Simulation summary

Calculations on interstitial He at the core of the basal 90° Shockley partial dislocation with C core atoms in SiC [P6_3mc, hexagonal] (4H polytype, Burgers vector 1/3⟨1-100⟩, line along ⟨11-20⟩, glide plane (0001), core structure: glide set, with the single-period reconstruction, one defect per 12.3 Å of line) with HSE06 on r²SCAN geometries (remark: the same calculation in r2SCAN missed its lab check in Si; the clean core has a lower form, which was corrected for) yield an E_b to the dislocation (E_b > 0 attractive), E_F − E_VBM = 0.51 eV of 0.66 eV and an E_b to the dislocation (E_b > 0 attractive), E_F − E_VBM = 2.61 eV of 0.66 eV.
Calculations on W_i at the undissociated 60° dislocation core in Si [Fd-3m, cubic] (Burgers vector 1/2⟨110⟩, line along ⟨110⟩, glide plane (111), core structure: glide set, with a 5/7 ring and its core atoms paired along the line, one defect per 15.4 Å of line) with DFT (r2SCAN) (remark: this method missed its lab check; the clean dislocation would itself be charged) yield a defect–dislocation binding energy for q = 0, positive for attraction of 0.54 eV.
Calculations on substitutional Te on the As site at the As core of the undissociated 60° dislocation in GaAs [F-43m, cubic] (Burgers vector 1/2⟨110⟩, line along ⟨110⟩, glide plane (111), core structure: glide set, with a 5/7 ring and a single period, one defect per 16.0 Å of line) with HSE06 on r²SCAN geometries (remark: the same calculation in r2SCAN missed its lab check in Si; includes the potential of a charged line, which depends on the cell) yield an E_b to the dislocation (E_b > 0 attractive), E_F − E_VBM = 0.17 eV of 0.37 eV and an E_b to the dislocation (E_b > 0 attractive), E_F − E_VBM = 1.08 eV of 0.37 eV.